DFT results

Crystal & Case & Functional & E_mix (reference: WMoSe₄ and WTaSe₄ sheets of the same type) [meV per atom] \\
\hline
MoSe₈TaW₂ & 2D slab & SevenNet-l3i5 (machine-learned potential) & -3.293 \\